* Sc$_2$W$_2$C$_3$ (space group P-1, #2), Mo$_\text{W}$ defect, 1 of 10 replaced: HSE12s density of states within about 0.4 eV of the Fermi energy 0.267 states/eV per atom